DFT results

intermetallic Sc2FeIn8 (space group P4/mmm) by r2SCAN => log moment slope with log volume 0.85, hydrostatic bulk modulus 66.2 GPa
Ag2Pt2O7 (space group Fd-3m) by r2SCAN => log moment slope with log volume 1.62, hydrostatic bulk modulus 183 GPa
thallium iron telluride TlFe3Te3 (space group P2_1/m) by r2SCAN => log moment slope with log volume 0.20, hydrostatic bulk modulus 29.5 GPa
lanthanum scandium silicide La3ScSi2 (space group Immm) by r2SCAN => log moment slope with log volume 2.29, hydrostatic bulk modulus 53.5 GPa
TaNbFe2 (space group Fm-3m) by r2SCAN => log moment slope with log volume 2.83, hydrostatic bulk modulus 191 GPa
MnCo3P4 (space group Pm) by r2SCAN => log moment slope with log volume 7.06, hydrostatic bulk modulus 192 GPa
intermetallic Ti3Au2 (space group I4/mmm) by r2SCAN => log moment slope with log volume 1.01, hydrostatic bulk modulus 139 GPa
inverse Heusler Fe2CoGa by r2SCAN => log moment slope with log volume 0.80, hydrostatic bulk modulus 171 GPa